First-principles data

compound, system, functional, remark, result
Ru(PF3) adsorbed on O-precovered Ru(0001) with 9.8 O atoms per nm², 1.02 nm² cell, optB88-vdW//rev-vdW-DF2, the same calculation in rev-vdW-DF2 missed its lab check on clean surfaces, "energy of formation from Ru(s), HF(g), PH3(g) and H2(g) -1.15 eV"
Ge_Rh in the outermost atomic layer of Rh(100), -, rev-vdW-DF2, -, z(Ge) − z(top atoms of clean surface) 0.07 Å; Δr(Ge) relative to the lattice site 0.07 Å; shortest d(Ge–Rh) 2.69 Å; atoms-in-molecules (AIM) charge of germanium 0.33 e; maximum host-atom displacement Δr_max 0.02 Å